Simulation summary

* alpha-quartz silicon dioxide, Tc$_\text{Si}$ center, charge -1, spin 2, about C2 symmetry, nucleus: Tc with 4 O at 1.93 to 1.97 Å, part of the defect and with the most spin: r²SCAN on HSE06 geometries (remark: transition-metal guests' couplings missed their lab check; the orbital term is left out, and may be large) isotropic hyperfine coupling constant a$_{iso}$ of ⁹⁹Tc -80.0 MHz, ⁹⁹Tc dipolar hyperfine constant b (A∥ = a + 2b) 9.03 MHz
* c-indium(III) oxide, Tc$_\text{In}$ center, charge +1, spin 3/2, on the In site with 6 O at a mean 2.18 Å, about S6 symmetry, nucleus: Tc with 6 O at 2.04 Å, part of the defect and with the most spin: DFT-HSE06 (remark: transition-metal guests' couplings missed their lab check; the orbital term is left out, and may be large) isotropic hyperfine coupling constant a$_{iso}$ of ⁹⁹Tc -312 MHz, ⁹⁹Tc dipolar hyperfine constant b (A∥ = a + 2b) 7.94 MHz
* rutile titania (space group No. 136), Tc$_\text{Ti}$ center, charge 0, spin 3/2, about D2h symmetry, nucleus: Tc with 6 O at 1.99 to 2.00 Å, part of the defect and with the most spin: PBEsol on HSE06 geometries (remark: transition-metal guests' couplings missed their lab check; the orbital term is left out, and may be large) isotropic hyperfine coupling constant a$_{iso}$ of ⁹⁹Tc -203 MHz, ⁹⁹Tc dipolar hyperfine constant b (A∥ = a + 2b) 4.09 MHz
* rutile GeO2 (space group P42/mnm), Tc on Ge's site, charge +1, spin 1, about C2h symmetry, nucleus: Tc with 6 O at 1.91 to 1.94 Å, part of the defect and with the most spin: DFT-HSE06 (remark: transition-metal guests' couplings missed their lab check; the ground state is unsure; the orbital term is left out, and may be large) isotropic hyperfine coupling constant a$_{iso}$ of ⁹⁹Tc -292 MHz, ⁹⁹Tc dipolar hyperfine constant b (A∥ = a + 2b) 59.7 MHz